First-principles data

[DFT (r2SCAN)] AsAuSe₂Y₄ [P2/m], ε_[010] = -0.8%, uniaxial: D(E) averaged from about 0.2 eV below to about 0.2 eV above E_F = 0.526 states/eV per atom, strain energy = 0.467 meV/atom, tension-positive uniaxial stress = -0.719 GPa
[SOGGA] BrCl₄InK₄ [Cm], biaxially strained by -1.2% in the (001) plane (remark: doubtful): conduction-band effective mass = 0.61 mₑ
[SCAN+rVV10] C₄H₁₂F₄O₂Se₂Sn₂ [P-1]: calculated band gap E_g = 3.99 eV
[PBEsol+SOC] PtCo5Al6 [Cmmm]: net magnetization = 0.12 μ_B/atom
[TM] MoN₂Ta [Pmma]: ΔH_f = -0.74 eV per atom
[DFT (r2SCAN)] Ga₂Gd [P6/mmm], ε_[1-100] = +3%, uniaxial: net magnetization = 2.43 μ_B/atom
[DFT-LDA] Ni₃Pt₄Ru [I4/mmm]: D(E) averaged from about 0.2 eV below to about 0.2 eV above E_F = 1.776 states/eV per atom, spin polarization near E_F = -24.40 %, maximum local spin moment = 0.389 Bohr magnetons
[DFT (PBEsol)] Au5Zn4Pb [P4/mmm]: ΔH_f = -0.17 eV per atom